- W2Nb2S5Se3 (space group P1): rMS-RPBEl electronic DOS in a window of about ±0.4 eV centered on the Fermi energy 0.373 states/eV per atom
- VZrHfS6 (space group R3): r²SCAN+D3(BJ)-ATM electronic DOS in a window of about ±0.4 eV centered on the Fermi energy 0.346 states/eV per atom, spin polarization near the Fermi level 84.48 %, maximum site-projected spin moment 1.179 Bohr magnetons
- Pt9CrSc2 (space group P4/mmm): PBEsol electronic DOS in a window of about ±0.4 eV centered on the Fermi energy 0.788 states/eV per atom, spin polarization near the Fermi level 34.49 %, maximum site-projected spin moment 2.608 Bohr magnetons
- scandium monoselenide (ScSe) (space group P-6m2), Br substitutional on Se, site fraction 1/18: HSE06 electronic DOS in a window of about ±0.4 eV centered on the Fermi energy 0.857 states/eV per atom
- ZrHfSbAs (space group P-6m2), neutral vacancy on the As sublattice, periodic cell with 32 atoms: HSE06 electronic DOS in a window of about ±0.4 eV centered on the Fermi energy 0.394 states/eV per atom
- Zn2BaSb2 (space group I4/mmm), S substitutional on Sb, site fraction 1/10: PBEsol electronic DOS in a window of about ±0.4 eV centered on the Fermi energy 0.172 states/eV per atom
- Nb2Zr3CN4 (space group Cm), neutral vacancy on the N sublattice (site 1 of 4), periodic cell with 30 atoms: r²SCAN electronic DOS in a window of about ±0.4 eV centered on the Fermi energy 0.355 states/eV per atom
- Cu5Ag4 (space group Cm): r²SCAN+rVV10 electronic DOS in a window of about ±0.4 eV centered on the Fermi energy 0.283 states/eV per atom
- shandite-type Pb2Pd3Se2, Sb substitutional on Pb (6-fold site), site fraction 1/8: rev-vdW-DF2 electronic DOS in a window of about ±0.4 eV centered on the Fermi energy 0.362 states/eV per atom
- Al2CuPt2Ti (space group P2/m): rev-vdW-DF2 electronic DOS in a window of about ±0.4 eV centered on the Fermi energy 0.445 states/eV per atom
- In2Pt2Sr (space group P-1), Ga substitutional on In (4-fold site), site fraction 1/12: r²SCAN electronic DOS in a window of about ±0.4 eV centered on the Fermi energy 0.450 states/eV per atom
- ZnCu2AgSc4 (space group R-3m), Pt substitutional on Cu, site fraction 1/8: r²SCAN electronic DOS in a window of about ±0.4 eV centered on the Fermi energy 0.735 states/eV per atom